amorphous InGaZnO4 of low density (5.24 g/cm³), O atom (bonded to 2 Ga and 1 Zn; 3.63 Å from the defect) at an O vacancy (charge +2; the missing O was bonded to 1 In and 2 Zn; nearest metals Zn at 2.2 Å, In at 2.4 Å, Zn at 3.0 Å, Ga at 3.1 Å and Ga at 3.2 Å) by r2SCAN meta-GGA (remark: such values missed their lab check; a learned potential made the glass) => ¹⁷O quadrupolar coupling constant C_Q 5.49 MHz, electric field gradient asymmetry parameter 0.27